Simulation summary

- amorphous InGaZnO4 of low density (5.53 g/cm³), O atom (bonded to 3 In and 1 Zn; 2.79 Å from the defect) at an O vacancy (charge 0; the missing O was bonded to 4 In; nearest metals In at 2.0 Å, In at 2.1 Å, In at 2.5 Å, In at 2.5 Å and Ga at 3.5 Å): r²SCAN (remark: not checked against measurements; a learned potential made the glass; with the core hole its sign may differ) O 1s binding energy shift in the initial-state approximation, relative to the O mean in the pristine film 0.10 eV, O 1s binding energy shift in the initial-state approximation, relative to the same atom without the defect 0.10 eV